rev-vdW-DF2 gives iPrOH adsorbed on bare β-Mo2N(001) (coverage 0.69 per nm², intact) (remark: the surface is metastable, as it has a lower form) a shortest bond from adsorbate O to surface Mo of 2.27 Å.
RPBE predicts that gallium mononitride (GaN) in No. 186 (wurtzite, uniaxial tension along [2-1-13], all other stress components relaxed) has a true tensile stress (at 1% tensile strain) of 2.45 GPa, a true tensile stress (at 2.5% tensile strain) of 6.02 GPa, a true tensile stress (at 5% tensile strain) of 11.7 GPa, a true tensile stress (at 7.5% tensile strain) of 16.8 GPa, a true tensile stress (at 10% tensile strain) of 21.2 GPa and a true tensile stress (at 12.5% tensile strain) of 25.0 GPa.
optB88-vdW//rev-vdW-DF2 predicts that an adlayer of cod on Si-terminated IrSi(011) (axes b < a < c) (1.57 nm² cell, cod: 1,5-cyclooctadiene) (remark: not checked against measurements) has a mean adsorption energy per adsorbate (negative if bound) (0.6 per nm²) of -1.67 eV, a mean adsorption energy per adsorbate (negative if bound) (1.3 per nm²) of -1.71 eV, a mean adsorption energy per adsorbate (negative if bound) (1.9 per nm²) of -1.75 eV, a mean adsorption energy per adsorbate (negative if bound) (2.5 per nm²) of -1.77 eV, a mean adsorption energy per adsorbate (negative if bound) (3.2 per nm²) of -1.39 eV and a mean adsorption energy per adsorbate (negative if bound) (3.8 per nm²) of -1.12 eV.
HSE06 hybrid DFT gives a Co substitutional (CoGe) in germanium-I (net magnetization 2 μB (q = -1), 3 μB (q = -2)) (remark: this level is far from its measurements; such values missed their lab check) an emission width at 0 K (electron capture at charge -1) of 0.06 eV and an emission width at 0 K (hole capture at charge -2) of 0.04 eV.
r2SCAN meta-GGA gives a Ga atom (bonded to 4 O; 3.69 Å from the defect) at an O vacancy holding one H (charge +1; as H on metal; the missing O was bonded to 3 In and 1 Zn; nearest metals In at 1.8 Å, In at 2.5 Å, In at 2.8 Å, In at 2.9 Å and Zn at 3.0 Å) in amorphous InGaZnO4 of low density (5.53 g/cm³) (remark: such values missed their lab check; a learned potential made the glass) a quadrupole coupling C_Q of ⁷¹Ga of 23.4 MHz and a field-gradient asymmetry η of 0.70.
r2SCAN+rVV10 predicts that 3R-stacked bilayer WS2 (AbA BcB) (sites labeled bottom to top, uppercase for anions and lowercase for cations) (remark: not checked against measurements) has a valence band maximum relative to the vacuum above (at Γ) of -5.553 eV, a share of the valence band maximum on layer 1 from the bottom of 46 %, a share of the valence band maximum on layer 2 from the bottom of 54 %, a conduction band minimum relative to the vacuum above (at K) of -4.040 eV, a share of the conduction band minimum on layer 1 from the bottom of 100 % and a share of the conduction band minimum on layer 2 from the bottom of 0.00 %.
one-shot HSE06 on r2SCAN+rVV10 orbitals and geometries predicts that a slab model of the tetragonal HfO2 (112) surface (P42/nmc, free-standing, 3 cation layers) (indexed with a = 3.6 Å, b = 3.6 Å, c = 5.2 Å, no adsorbates, symmetry imposed) (remark: not checked against measurements) has an energy of the crystal that it was cut from relative to the bulk monoclinic (P21/c) phase of 155.5 meV per cation.
ωB97M-V//ωB97X-D3(BJ) gives the gas-phase dissociation InH3(OH2)⁻ (in loosely held pieces) → InH2(OH2)⁻ (as loosely held pieces) + H (remark: not checked against measurements) a dissociation energy at 0 K of 2.10 eV.
rev-vdW-DF2 gives the reaction SiCl3I* → SiCl2I* + Cl* on Si-terminated CoSi2(111) (remark: this method missed its lab check) an activation barrier from the adsorbed reactant of 1.09 eV and an energy of the transition state relative to the gas-phase reactant of 0.61 eV.
HSE06-D3(BJ)//r2SCAN+rVV10 gives the reaction GeH3C4H9(g) → GeH2C4H9* + H* (dissociative adsorption) at the two atoms of one dimer (bare Si and bare Si) on otherwise H-covered Si(001)-2×1 (2.36 nm² cell) (remark: not checked against measurements) an adsorption energy before reaction (negative if bound) of -0.78 eV and a reaction energy (from the separated reactants to the product) of -2.83 eV.
RPBE//r2SCAN+rVV10 gives the etch step (*O)2SiF(OH) + HF(g) + H2O(g) → (*O)SiF2(OH) + *OH + H2O(g) (HF breaking the Si-O back bond, with H2O as the proton's relay) on hydroxylated (0001) surface of α-quartz SiO2 with 9.7 geminal silanol groups nm⁻² (1.44 nm² slab cell) (remark: not checked against measurements; a better way to the gas may need less) a desorption energy of the gaseous product of 0.14 eV.
HSE06 ΔSCF gives a Zn atom (bonded to 3 O at 1.90 to 1.92 Å; 2.4 Å into the amorphous In3GaZn2O8 from the interface) in a stack of amorphous HfO2/amorphous In3GaZn2O8 heterostructure (remark: atoms' shifts narrowly missed their lab check; one small model of the interface) a core-level Zn 2p binding-energy shift (relative to the mean line inside the amorphous In3GaZn2O8) of 0.78 eV.